Calculated properties

Zn2SiO4 [I-42d, No. 122], (101) surface plane | r2SCAN meta-GGA | γ_surf: 1.15 J m-2
Ba3MgTe2S3 [P63/m, No. 176], (12-30) surface plane | r2SCAN meta-GGA | γ_surf: 0.35 J m-2
4H-BaRuO3 [P63/mmc, No. 194], (10-11) surface plane | r2SCAN meta-GGA | γ_surf: 1.11 J m-2
ScNbO4 [I41/a, No. 88], (100) surface plane | r2SCAN meta-GGA | γ_surf: 1.04 J m-2
NaYCd2Te2Se2 [P-3m1, No. 164], (01-14) surface plane | r2SCAN+rVV10 | γ_surf: 0.53 J m-2
BaNi2P8 [I4/mmm, No. 139], (001) surface plane, no spin | r2SCAN meta-GGA (remark: perhaps lowered by a distortion) | γ_surf: 0.29 J m-2
YMgScS4 [Imma, No. 74], (211) surface plane | r2SCAN meta-GGA | γ_surf: 0.77 J m-2
Li2LaGaSe4 [I-42m, No. 121], (211) surface plane | r2SCAN meta-GGA | γ_surf: 0.52 J m-2
Pb4TeF6 [R-3m], (11-26) surface | r2SCAN+rVV10 | γ_surf: 0.37 J m-2
Ce3Be3Al2O12 [Ia-3d, No. 230], (110) surface plane | r2SCAN meta-GGA (remark: may be polar) | γ_surf: 1.43 J m-2
Zr3BeB5 [P-62m, No. 189], (11-21) surface plane | r2SCAN meta-GGA | γ_surf: 2.88 J m-2
AlB2-type BaGa2 [P6/mmm], (10-11) surface | r2SCAN+rVV10 | γ_surf: 0.79 J m-2